DFT results

unsupported 12-cation-layer ZrO2 (112) slab cleaved from the tetragonal P42/nmc phase, 3.6 x 3.6 x 5.2 Å reference cell for hkl, uncovered surfaces; r²SCAN+rVV10 (remark: not checked against measurements; the k-mesh can miss a band edge); electron affinity (from the bulk band edge, mean of both faces): 2.50 eV